Compound, Space group, Method, Result
Ti2Ta4Nb, P-1, r2SCAN, magnitude of CQ(Nb) 22.2 MHz; maximum niobium nuclear quadrupole resonance (NQR) frequency 3.59 MHz
monoclinic intermetallic Mg2Cu2Al3, "C2/m, #12", r2SCAN, maximum ρλ over the transport axes 15.6 ×10⁻¹⁶ Ω m²
rhombohedral U4PuO10 (uranium plutonium oxide), "R-3m, #166", r²SCAN+U, magnetic moment 0.80 μB per atom
orthorhombic intermetallic CaPtCu, "Imma, #74", r2SCAN, elastic tensor component C44 52.0 GPa; elastic tensor component C55 59.9 GPa; elastic tensor component C66 35.7 GPa
Bi3InTe4, Pm, HSE06, calculated band gap with SOC 0.00 eV
trigonal intermetallic Sc3RuIr2, "P-3m1, #164", r2SCAN, maximum ρλ over the transport axes 11.8 ×10⁻¹⁶ Ω m²
BaV10O15, Cmce, r²SCAN+U shifted to the HSE06 gap, "calculated blueshift of the absorption onset from the bandgap 0.02 eV; absorption threshold for vertical transitions at α = 10 μm⁻¹ 2.04 eV; linear absorption coefficient (direct transitions, 589 nm) 18 per μm; ideal solar cell efficiency for a 0.5 μm thick absorber with direct absorption only 25.2 %"
orthorhombic K3B3O4(OH)4·2H2O, "Cmc21, #36", r2SCAN, K0 38 GPa